VSnZrSe6 [P3m1] by rev-vdW-DF2 => DOS within ~0.2 eV of E_F 0.379 states/eV per atom, spin polarization around the Fermi energy 62.84 %, maximum spin magnetic moment on a single atom 1.327 μ_B
CaHfPd₄P₄ [C2/m] by r²SCAN => DOS within ~0.2 eV of E_F 0.283 states/eV per atom
Hf₂WS₃Te₃ [Cm] by vdW-DF => DOS within ~0.2 eV of E_F 0.652 states/eV per atom
Ga₂NP [P6̄m2] by r²SCAN (remark: doubtful) => DOS within ~0.2 eV of E_F 0.043 states/eV per atom
ordered Mo₀.₅W₀.₅N [P3̄m1], -2.4% [0001] uniaxial strain by GGA-PBE => DOS within ~0.2 eV of E_F 0.429 states/eV per atom, average Fermi velocity 7.289 10⁵ m/s, E_strained − E_unstrained 11.59 meV per atom, applied uniaxial stress (σ > 0 for tension) -15.47 GPa
ordered Sn₀.₅Ge₀.₅ [P6₃/mmc] by GGA-PBEsol (remark: doubtful) => DOS within ~0.2 eV of E_F 0.495 states/eV per atom
Ti₃Pb₂S₂ [R3̄m] by LDA => DOS within ~0.2 eV of E_F 0.773 states/eV per atom, isotropic shear modulus μ (Hill approximation) 37.91 GPa, polycrystalline Young's modulus (Hill) 97.64 GPa, single-crystal elastic constant C11 142.9 GPa, single-crystal elastic constant C12 39.35 GPa, single-crystal elastic constant C13 51.79 GPa
Hf₄CN₃ [I4/mmm], under 16 GPa by LAK => DOS within ~0.2 eV of E_F 0.230 states/eV per atom
YS [Fm3̄m], in the unit cell of YSe by AM05 => DOS within ~0.2 eV of E_F 0.518 states/eV per atom, average Fermi velocity 7.788 10⁵ m/s, orientationally averaged unscreened plasma frequency 6.236 eV, product of resistivity and electron mean free path, averaged over directions 10.78 10⁻¹⁶ Ω m²
PtIr₃SiGe₃ [Pm] by GGA-PBEsol => DOS within ~0.2 eV of E_F 0.331 states/eV per atom
HfMoN₂ [Imm2] by GGA-PBE => DOS within ~0.2 eV of E_F 0.369 states/eV per atom
TiMoN₂ [P4/mmm] by GGA-PBEsol => DOS within ~0.2 eV of E_F 0.565 states/eV per atom, average Fermi velocity 5.524 10⁵ m/s
Ti₃S₂Se₄ [P3̄m1] by RPBE => DOS within ~0.2 eV of E_F 0.282 states/eV per atom
GeGa₂Te₄ [R3̄m], under 1.5 GPa by LDA => DOS within ~0.2 eV of E_F 0.504 states/eV per atom
Pt4GeSi3 [Pm], +1% biaxial strain in the (010) plane by GGA-PBEsol => DOS within ~0.2 eV of E_F 0.239 states/eV per atom, E_strained − E_unstrained 1.889 meV per atom, average in-plane stress (tensile positive) 2.030 GPa
InTe [Fm3̄m], under 0.5 GPa by r²SCAN => DOS within ~0.2 eV of E_F 0.473 states/eV per atom, average Fermi velocity 9.611 10⁵ m/s
PdCoSi [P-62m] by GGA-PBEsol => DOS within ~0.2 eV of E_F 0.858 states/eV per atom, spin polarization around the Fermi energy -34.79 %, maximum spin magnetic moment on a single atom 0.423 μ_B
TaSnS₂Te₂ [P6̄m2] by revTPSS => DOS within ~0.2 eV of E_F 0.559 states/eV per atom
CoB [Pnma] by AM05 (remark: doubtful) => DOS within ~0.2 eV of E_F 0.170 states/eV per atom
Sr₂CuO₄ [I4/mmm] by GGA-PBEsol (remark: doubtful) => DOS within ~0.2 eV of E_F 0.338 states/eV per atom
PtWSe₄ [P2/m] by rev-vdW-DF2 => DOS within ~0.2 eV of E_F 0.545 states/eV per atom
Te [C2/m] by GGA-PBE (remark: doubtful) => DOS within ~0.2 eV of E_F 0.519 states/eV per atom
LaNiLi [P6̄2m], -3.6% [0001] uniaxial strain by GGA-PBE => DOS within ~0.2 eV of E_F 0.640 states/eV per atom, E_strained − E_unstrained 4.289 meV per atom, applied uniaxial stress (σ > 0 for tension) -1.719 GPa
Nb3Co3SnGeSi2 [Pm], +2% uniaxial strain along [100], other dimensions held by GGA-PBEsol => DOS within ~0.2 eV of E_F 0.899 states/eV per atom, E_strained − E_unstrained 4.209 meV per atom, applied uniaxial stress (σ > 0 for tension) 3.953 GPa